Benchmark for Be15Zr6Co8 (Fm-3m)

Lattice constant a
- calculated, DFT (PBE): 10.99 Å
- measured: 11.1 Å (G phase, Mg6Cu16Si7 type)